Calculated properties

Task: estimate the r²SCAN molecular dynamics result for the recoil ejection of Si from the surface of clean (100) surface of Si₀.₅Ge₀.₅ with a p(2×2) arrangement of buckled dimers (kick along the outward normal to the Si atom, which has 3 Si-Ge bonds to the surface and lies 0.88 Å below the highest atom, 1.22 nm² cell at 0 K, one trajectory after a recoil of 6.391 eV).
Answer: Si kinetic energy perpendicular to the surface at 8.21 fs 5.72 eV, Si kinetic energy perpendicular to the surface at 17.22 fs 4.58 eV, Si kinetic energy perpendicular to the surface at 25.4 fs 4.00 eV, Si kinetic energy perpendicular to the surface at 36.09 fs 2.99 eV, Si kinetic energy perpendicular to the surface at 49.08 fs 1.84 eV and Si kinetic energy perpendicular to the surface at 66.27 fs 1.00 eV